Calculated properties

When the etch step Cl2(g) → Cl (on 1 Ge) + Cl (on 1 O) (Cl2 breaking its Cl-Cl bond) on GeO2(110) (rutile, P4_2/mnm, clean surface) (in-plane cell area of 1.07 nm²) is calculated with r2SCAN+rVV10 (remark: sensitive to the slab's thickness; charges from the smooth valence density), the total Bader charge of the gas-derived atoms at the transition state is -0.20 e and the Bader charge summed over all atoms from the incoming gas in the adsorbed-product configuration is -0.25 e.